Simulation summary

Crystal; Case; Theory; Remark; Singlet energy relative to the triplet (without ZPE) [eV]
gaseous CBr⁻; triplet, anion of: bromomethylidyne radical; PBE0-D3(BJ)//ωB97X-D3(BJ); the singlet is spin-contaminated, so the true gap is probably about twice this; 0.35
gaseous TiI⁺; triplet, cation of: titanium monoiodide; B2GP-PLYP-D3(BJ)//ωB97X-D3(BJ); the singlet is spin-contaminated, so the true gap is probably about twice this; 0.48
gaseous WFCl4⁻; triplet, anion of: tetrachlorofluorotungsten; r²SCAN-D4//ωB97X-D3(BJ); the singlet is spin-contaminated, so the true gap is probably about twice this; 0.30
gaseous MoCpF2⁺; triplet, cation of: (cyclopentadienyl)difluoromolybdenum; B2GP-PLYP-D3(BJ)//ωB97X-D3(BJ); "the singlet is spin-contaminated, so the true gap may differ much; a ground state's spin is unsure"; 0.17
gaseous Ta(OEt)2⁻; triplet, anion of: diethoxotantalum; B2GP-PLYP-D3(BJ)//ωB97X-D3(BJ); "the singlet is spin-contaminated, so the true gap is probably about twice this; a ground state's spin is unsure; spin-contaminated"; 0.19
gaseous Ru(OAc)3⁺; triplet, cation of: tris(acetato)ruthenium; ωB97M-V//ωB97X-D3(BJ); the singlet is spin-contaminated, so the true gap is probably about twice this; 0.35
gaseous WF5⁻; triplet, anion of: tungsten pentafluoride; r²SCAN-D4//ωB97X-D3(BJ); the singlet is spin-contaminated, so the true gap is probably about twice this; 0.16
gaseous ZrMeF; name: fluoro(methyl)zirconium; B2GP-PLYP-D3(BJ)//ωB97X-D3(BJ); "the singlet is spin-contaminated, so the true gap may differ much; a ground state's spin is unsure"; 0.08
gaseous Si(SiH3)⁻; triplet, anion of: (silyl)silicon; PBE0-D3(BJ)//ωB97X-D3(BJ); the singlet is spin-contaminated, so the true gap is probably about twice this; 0.22
gaseous RuMeCl2⁻; triplet, anion of: dichloro(methyl)ruthenium; r²SCAN-D4//ωB97X-D3(BJ); the singlet is spin-contaminated, so the true gap is probably about twice this; 0.39
gaseous NMe2⁺; triplet, cation of: dimethylaminyl radical; ωB97M-V//ωB97X-D3(BJ); "a ground state's spin is unsure; the ion is taken intact, though it has a lower isomer"; -0.02
gaseous Cu(OH)(dmap)⁺; triplet, cation of: (1-dimethylamino-2-propoxo)(hydroxo)copper; PBE0-D3(BJ)//ωB97X-D3(BJ); "the singlet is spin-contaminated, so the true gap is probably about twice this; a ground state's spin is unsure; the ion is at best metastable"; 0.06
gaseous RhMeCl2; name: dichloro(methyl)rhodium; B2GP-PLYP-D3(BJ)//ωB97X-D3(BJ); a ground state's spin is unsure; -0.07
gaseous NiS; name: nickel monosulfide; ωB97M-V//ωB97X-D3(BJ); the singlet is spin-contaminated, so the true gap is probably about twice this; 0.21
gaseous Mo(NtBu)Me⁻; triplet, anion of: (tert-butylimido)(methyl)molybdenum; B2GP-PLYP-D3(BJ)//ωB97X-D3(BJ); "the singlet is spin-contaminated, so the true gap is probably about twice this; spin-contaminated"; 0.19
gaseous RhOCl2⁺; triplet, cation of: dichlorooxorhodium; PBE0-D3(BJ)//ωB97X-D3(BJ); a ground state's spin is unsure; 0.09
gaseous TeS; name: tellurium monosulfide; B2GP-PLYP-D3(BJ)//ωB97X-D3(BJ); the singlet is spin-contaminated, so the true gap is probably about twice this; 0.23
gaseous Te(tBu)⁺; triplet, cation of: (tert-butyl)tellurium; ωB97M-V//ωB97X-D3(BJ); the singlet is spin-contaminated, so the true gap is probably about twice this; 0.32
gaseous Te(SiMe3)⁺; triplet, cation of: (trimethylsilyl)tellurium; PBE0-D3(BJ)//ωB97X-D3(BJ); the singlet is spin-contaminated, so the true gap is probably about twice this; 0.35
gaseous ScCp2⁻; triplet, anion of: bis(cyclopentadienyl)scandium; PBE0-D3(BJ)//ωB97X-D3(BJ); "the singlet is spin-contaminated, so the true gap is probably about twice this; a ground state's spin is unsure; more diffuse functions might bind the anion more; the ion is at best metastable"; 0.06
gaseous TaMeCl⁺; triplet, cation of: chloro(methyl)tantalum; r²SCAN-D4//ωB97X-D3(BJ); the singlet is spin-contaminated, so the true gap is probably about twice this; 0.15
gaseous Mo(allyl)(CO)⁻; triplet, anion of: (allyl)(carbonyl)molybdenum; PBE0-D3(BJ)//ωB97X-D3(BJ); "the singlet is spin-contaminated, so the true gap is probably about twice this; a ground state's spin is unsure"; 0.08
gaseous BiI2⁻; triplet, anion of: bismuth diiodide; B2GP-PLYP-D3(BJ)//ωB97X-D3(BJ); -; 0.21
gaseous Si(OH)⁻; triplet, anion of: hydroxosilicon; PBE0-D3(BJ)//ωB97X-D3(BJ); the singlet is spin-contaminated, so the true gap is probably about twice this; 0.17
gaseous ZrCpCl2⁻; triplet, anion of: dichloro(cyclopentadienyl)zirconium; B2GP-PLYP-D3(BJ)//ωB97X-D3(BJ); a ground state's spin is unsure; 0.01
gaseous MoHCl2⁺; triplet, cation of: dichlorohydridomolybdenum; B2GP-PLYP-D3(BJ)//ωB97X-D3(BJ); the singlet is spin-contaminated, so the true gap is probably about twice this; 0.29
gaseous CH⁻; triplet, anion of: methylidyne; r²SCAN-D4//ωB97X-D3(BJ); the singlet is spin-contaminated, so the true gap is probably about twice this; 0.26
gaseous MoO(OEt)⁺; triplet, cation of: ethoxooxomolybdenum; B2GP-PLYP-D3(BJ)//ωB97X-D3(BJ); the singlet is spin-contaminated, so the true gap is probably about twice this; 0.27
gaseous MoMeCl2⁺; triplet, cation of: dichloro(methyl)molybdenum; ωB97M-V//ωB97X-D3(BJ); the singlet is spin-contaminated, so the true gap is probably about twice this; 0.32
gaseous ZrH⁺; triplet, cation of: zirconium monohydride; ωB97M-V//ωB97X-D3(BJ); the singlet is spin-contaminated, so the true gap is probably about twice this; 0.22
gaseous IrF4⁻; triplet, anion of: iridium tetrafluoride; ωB97M-V//ωB97X-D3(BJ); the singlet is spin-contaminated, so the true gap is probably about twice this; 0.37
gaseous Si(NH2)⁻; triplet, anion of: amidosilicon; r²SCAN-D4//ωB97X-D3(BJ); "the singlet is spin-contaminated, so the true gap may differ much; a ground state's spin is unsure; the ion is at best metastable"; 0.10